Crystal, Space group, System, Method, Result
Hf2(CN2)N2, P-3m1, -, DFT-r2SCAN, formation energy per atom -1.29 eV/atom
(130)-oriented monoclinic Be5O5H surface, "Cm, no. 8", -, DFT-r2SCAN, γ_surf 0.84 J m⁻²
(011)-oriented orthorhombic NpTa3B4O16 surface, "C222, no. 21", -, DFT-r2SCAN, γ_surf 0.79 J m⁻²
PbTiO3, R3m, (11-23) surface, DFT-r2SCAN, γ_surf 0.89 J m⁻²
trigonal Li2Ti3Pd2AuIn3, "P3m1, no. 156", -, HSEsol, static dielectric constant κ 29.9
(100)-oriented orthorhombic HfNb4Mo surface, "Pmma, no. 51", -, DFT-r2SCAN, γ_surf 2.22 J m⁻²
Cu4Be10AuGa5S20, I-4, temperature: 300, DFT-HSE06, "fractional four-phonon scattering rate Γ_4/Γ_tot of heat-carrying phonons at room temperature from the HSE06 Boltzmann transport equation (BTE) 11.9 %; κ-weighted median phonon MFP (HSE06, BTE, 300 K) 38.7 nm"
trigonal TiTa2Te6, "P-31m, no. 162", -, "a learned potential, harmonic, on a structure that the potential relaxed and DFT didn't", "MLIP-predicted lowest ω_opt(Γ) (< 0 if imaginary) 58 cm-1; highest Γ-point phonon frequency without LO-TO splitting (machine-learning potential) 270 cm-1; lowest vibrational wavenumber among modes that double the unit cell (machine-learned force field, negative when imaginary) 23 cm-1; wavenumber of the largest imaginary mode from a machine-learned force field (written as negative, 0 if absent) -15 cm-1; highest phonon frequency from a machine-learned interatomic potential 273 cm-1"